formula  symmetry  method  result
TaHfInC  P-6m2, #187  GGA-PBEsol  elastic constant C33 278.9 GPa; elastic constant C44 109.4 GPa; Poisson's ratio (Hill average) 0.243; longitudinal speed of sound in a polycrystal 4.946 km/s; transverse speed of sound in a polycrystal 2.882 km/s; elastic Debye temperature 377.2 K
IrCuAl4  P4/mcc, #124  GGA-PBEsol  elastic constant C33 168.3 GPa; elastic constant C44 38.88 GPa; Poisson's ratio (Hill average) 0.419
LaRhF6  R-3, #148  GGA-PBEsol  elastic constant C33 38.98 GPa; elastic constant C44 22.87 GPa; longitudinal speed of sound in a polycrystal 2.228 km/s; elastic Debye temperature 202.6 K
Zr2Rh3Si  R-3m, #166  GGA-PBEsol  elastic constant C33 357.3 GPa; elastic constant C44 57.30 GPa; Drude plasma energy (mean over directions) 4.601 eV; Drude plasma energy (in the basal plane) 3.605 eV; Drude plasma energy (along c) 6.124 eV; resistivity times mean free path, ρλ (mean over directions) 11.42 10⁻¹⁶ Ω m²
Pt2AuZn3  P4/mmm, #123  GGA-PBEsol  elastic constant C33 198.2 GPa; elastic constant C44 58.21 GPa; Drude plasma energy (mean over directions) 6.888 eV; Drude plasma energy (in the basal plane) 6.277 eV; Drude plasma energy (along c) 7.971 eV; resistivity times mean free path, ρλ (mean over directions) 11.43 10⁻¹⁶ Ω m²
Na2SrPbBr6  R3, #146  GGA-PBEsol  elastic constant C33 24.23 GPa; elastic constant C44 8.39 GPa; Poisson's ratio (Hill average) 0.352; longitudinal speed of sound in a polycrystal 2.589 km/s; transverse speed of sound in a polycrystal 1.237 km/s; elastic Debye temperature 129.3 K
Ir2AuZn3  P4/mmm, #123  HSE  elastic constant C33 265.5 GPa; elastic constant C44 89.78 GPa; Poisson's ratio (Hill average) 0.311
Cs3Li3P2  R-3m, #166  GGA-PBEsol  elastic constant C33 27.70 GPa; elastic constant C44 8.70 GPa; Poisson's ratio (Hill average) 0.348; longitudinal speed of sound in a polycrystal 2.755 km/s; transverse speed of sound in a polycrystal 1.329 km/s; elastic Debye temperature 142.0 K
NbCuAl  P63/mmc, #194  GGA-PBEsol  elastic constant C33 261.8 GPa; elastic constant C44 108.5 GPa; Drude plasma energy (mean over directions) 3.057 eV; Drude plasma energy (in the basal plane) 1.960 eV; Drude plasma energy (along c) 4.511 eV; resistivity times mean free path, ρλ (mean over directions) 20.37 10⁻¹⁶ Ω m²
Pt2Al3  P-3m1  r²SCAN  elastic constant C33 320.1 GPa; elastic constant C44 90.69 GPa; Poisson's ratio (Hill average) 0.283; longitudinal speed of sound in a polycrystal 5.396 km/s; transverse speed of sound in a polycrystal 2.968 km/s; elastic Debye temperature 391.6 K
Ni2Si3  P63/mmc, #194  GGA-PBEsol  elastic constant C33 353.8 GPa; elastic constant C44 92.33 GPa; Poisson's ratio (Hill average) 0.330; longitudinal speed of sound in a polycrystal 7.063 km/s; transverse speed of sound in a polycrystal 3.559 km/s; elastic Debye temperature 508.2 K
LaBiO2S  I4mm, #107  GGA-PBEsol  elastic constant C33 120.7 GPa; elastic constant C44 0.36 GPa; Poisson's ratio (Hill average) 0.395